First-principles data

Si(001)-(2×1) with all other surface sites capped by H, reaction Si2H5* → SiH* + SiH4(g) (elimination from an adsorbed fragment; the group's SiH3 leaves with one of its own H atoms) at the two atoms of one dimer (Si-Si2H5 and Si-H), A = 2.36 nm² per surface cell | transition-state theory on ωB97M-V//r2SCAN+rVV10 with a CCSD(T) cluster correction (remark: not checked against measurements; the products lie above the transition state) | log10 of the rate constant of crossing the barrier in s⁻¹ (400 °C) -0.5 | log10 of the rate constant of crossing the barrier in s⁻¹ (600 °C) 2.7 | log10 of the rate constant of crossing the barrier in s⁻¹ (800 °C) 4.7 | log10 of the rate constant of crossing the barrier in s⁻¹ (1000 °C) 6.1
α-cristobalite SiO2(101) terminated by 4.9 non-geminal single silanol groups per nm², reaction O-Zr(C5H5)(NMe2)2* + H → O-Zr(C5H5)(NMe2)* + HNMe2 (ligand's removal by a hydrogen atom; following O-H* + ZrCp(NMe2)3 → O-Zr(C5H5)(NMe2)2* + HNMe2; the grafted Zr is bonded to one O of the surface), A = 1.63 nm² per surface cell | transition-state theory on ωB97M-V//r2SCAN+rVV10 (remark: not checked against measurements; the surface has already gained unpaired spins) | log10 of the rate constant of crossing the barrier in s⁻¹ (from the adsorbed state, 100 °C) 11.2 | log10 of the rate constant of crossing the barrier in s⁻¹ (from the adsorbed state, 200 °C) 11.6 | log10 of the rate constant of crossing the barrier in s⁻¹ (from the adsorbed state, 300 °C) 11.9 | log10 of the rate constant of crossing the barrier in s⁻¹ (from the adsorbed state, 400 °C) 12.1
(100) surface of Si0.5Ge0.5 in the 2×1 reconstruction with one H at each end of every dimer, etch step (*Ge)2(*GeH)Si(OH) + H2O(g) + H2O(g) → (*Ge)2Si(OH)2 + *GeH2 + H2O(g) (H2O breaking the Si-Ge dimer bond, with a second H2O as the proton's relay), 1.22 nm² slab cell, reaction at the Si with starting bonds of 1.66 Å to O and 2.39, 2.39 and 2.46 Å to Ge, of which the 2.46 Å one is cleaved | transition-state theory on HSE06-D3(BJ)//r2SCAN+rVV10 (remark: r2SCAN+rVV10 missed its lab check on barriers; one random arrangement of the alloy) | log10 of the rate constant of crossing the barrier in s⁻¹ (from the adsorbed state, 25 °C) -5.3 | log10 of the rate constant of crossing the barrier in s⁻¹ (from the adsorbed state, 250 °C) 1.7 | log10 of the rate constant of crossing the barrier in s⁻¹ (from the adsorbed state, 600 °C) 5.4